DFT results

an orthorhombic Ag$_3$Sn (100)/hexagonal aluminum nitride (10$\bar{1}$0) stack was studied in r²SCAN+rVV10, where its closest atomic contact across the interface equals 2.21 Å and its interfacial dipole shift equals 0.320 eV. the orthorhombic copper monotelluride (001)/hexagonal cadmium selenide (11$\bar{2}$0) contact was studied in r²SCAN+rVV10 with HSE06 band edges (remark: this method failed a lab check: a barrier's change between two metals on one substrate), where its barrier height Φ$_{Bn}$ equals 0.342 eV and its barrier height Φ$_{Bp}$ equals 1.12 eV. LaOI on PbFI was studied in r²SCAN+rVV10 with HSE06 band edges (remark: this method failed a lab check: barrier for holes), where its VBO (PbFI relative to LaOI) equals 0.0527 eV. Within r2SCAN meta-GGA, Cu3ScSe3 (R-3) is found to have an E$_{form}$ of -0.8 eV atom⁻¹.